- monoclinic zirconia, vacancy–Si defect pair (V<sub>O</sub>–Si<sub>Zr</sub>), charge +2, on the O site with 4 Zr at 2.15 to 2.27 Å and the O site with 3 Zr at 2.05 to 2.16 Å, atom: Zr with 6 O at 2.02 to 2.24 Å, 2.2 Å from the defect: PBEsol ΔSCF on r²SCAN geometries (remark: such values missed their lab check, which had only other elements) change in zirconium 3d binding energy from its perfect-crystal value 0.60 eV